First-principles data

| compound | symmetry | case | functional | remark | binding energy of a single interstitial Ag atom [eV] |
|---|---|---|---|---|---|
| PbGaF7 | Imma | interstitial Ag | r2SCAN meta-GGA | may include the filling of a band | 0.06 |
| TlBa2F7 | R-3 | interstitial Ag | SCAN | may include the filling of a band | 0.09 |